Simulation summary

Li3MnO4 (Pmn21) by r2SCAN + spin-orbit coupling => magnetic anisotropy constant 0.0063 MJ/m³, magnetic anisotropy energy 0.0033 meV per magnetic atom
CoNi12Ge3 (P4/mmm) by r2SCAN + spin-orbit coupling => magnetic anisotropy constant 0.21 MJ/m³, magnetic anisotropy energy 0.038 meV per magnetic atom, magnetic anisotropy field 1.4 T, magnetic hardness parameter 1.38, bound on the energy product 27 kJ/m³